{"compound": "InGaNSb", "space_group": "P3m1", "system": "+1% biaxial strain in the (0001) plane, other dimensions held", "method": "DFT (LDA)", "D(E) averaged from about 0.2 eV below to about 0.2 eV above E_F [states/eV per atom]": 0.213}
{"compound": "tetragonal La1 Rb1 S6 Sn2", "space_group": "P4/mmm", "system": "with the lattice vectors of RbLaTi2S6", "method": "DFT-PBE", "D(E) averaged from about 0.2 eV below to about 0.2 eV above E_F [states/eV per atom]": 0.162}
{"compound": "hexagonal manganese telluride", "space_group": "P63/mmc", "system": "under biaxial strain of +1% in the (11-20) plane", "method": "DFT-PBE", "remark": "doubtful", "D(E) averaged from about 0.2 eV below to about 0.2 eV above E_F [states/eV per atom]": 0.305}
{"compound": "Nb3Ta3PtAl", "space_group": "R3", "system": "on the lattice of Nb3Mo3PtAl", "method": "SCAN", "D(E) averaged from about 0.2 eV below to about 0.2 eV above E_F [states/eV per atom]": 1.165}